1. an isolated pair of neutral Mn and Ir atoms, lowest electronic state found: scalar-relativistic r²SCAN highest occupied molecular orbital (HOMO) energy at r = 1.3 Å -3.72 eV, highest occupied molecular orbital (HOMO) energy at r = 1.4 Å -3.83 eV, highest occupied molecular orbital (HOMO) energy at r = 1.5 Å -3.93 eV, highest occupied molecular orbital (HOMO) energy at r = 1.6 Å -4.28 eV, highest occupied molecular orbital (HOMO) energy at r = 1.8 Å -4.05 eV, highest occupied molecular orbital (HOMO) energy at r = 2 Å -4.81 eV
2. β-Ga2O3(010) slab in vacuum (10 cation layers, bulk space group C2/m), reference cell for hkl: 12.2 × 3.0 × 5.8 Å, adsorbate loading per face: 2 NH3 per 69 Å²: LDA on r²SCAN+rVV10 geometries (remark: not checked against measurements) surface formation energy (mean of both faces, relative to the crystal and free NH3 at 0 K) 0.6 J/m^2, energy relative to the bulk β (C2/m) phase and free NH3 at 0 K 127.9 meV per cation, average adsorption energy E_ads per NH3 molecule, referenced to the clean slab (negative if favourable) -2.212 eV
3. substitutional P on Si sites at the (112)[1-10] symmetric tilt grain boundary of C11b-WSi2, solute replacing Si at the GB plane, 0.82 nm² of boundary per solute atom: DFT (r2SCAN) (remark: not checked against measurements; the solute relaxes over 1 Å off that site) E_seg relative to a substitutional site in bulk WSi2 (negative if bound) -0.91 eV
4. gaseous [In(NHtBu)3]2: PBE0-D3(BJ) electric dipole moment 0.21 D, ε_HOMO -5.69 eV, calculated energy difference between the LUMO and the HOMO 5.19 eV, zero-point energy (ZPE) 2176.4 kJ/mol, standard molar entropy S°_m(298 K) 1065 J/(mol K), harmonic wavenumber of the strongest infrared band 3112 cm-1